| Compound | Space group | System | Theory | Remark | Result |
|---|---|---|---|---|---|
| sphalerite (ZnS) | - | +1.6% uniaxial strain along [001], other dimensions held | PET-OMAD-S (machine-learned potential) | - | total energy per atom referenced to zero strain 1.594 meV per atom; applied uniaxial stress (σ > 0 for tension) 1.633 GPa |
| Zr3TiO8 | C222, No. 21 | -2.25% biaxial strain in the (100) plane | r2SCANh | doubtful: it includes the strain energy of another functional's geometry | total energy per atom referenced to zero strain 9.736 meV per atom |